DFT results

crystal  case  functional  remark  oxygen K-edge XAS onset (0.25 Mb cross-section threshold) [eV]  absorption-weighted mean photon energy ⟨E⟩ at the O K edge from 528 to 548 eV [eV]  energy position of peak 1 of 2 in the O K-edge X-ray absorption near-edge structure [eV]  energy of the 2nd of 2 maxima in the oxygen K-edge X-ray absorption spectrum [eV]
amorphous InGaZnO4  O atom (neighbours Zn at 1.89 Å (which has 4 O), Zn at 2.03 Å (4 O), Zn at 2.04 Å (3 O), In at 2.45 Å (6 O); 2.59 Å from the defect) at an O vacancy (charge 0; the missing O was bonded to 1 In and 3 Zn; nearest metals Zn at 1.6 Å, Zn at 1.8 Å, In at 1.9 Å, Zn at 2.5 Å and Ga at 3.3 Å), 1 eV broadening, energy scale calibrated to ZnO's measured peak  r2SCAN with half a core hole  such values missed their lab check; a learned potential made the glass  531.16  538.40  533.6  537.2